First-principles data

HSE06+TS (on r2SCAN+rVV10's structures) gives α-ZrNI (space group Pmmn) (scheme: MBD-FI, parts: layers) an exfoliation energy in HSE06+TS of 20.4 meV/Å².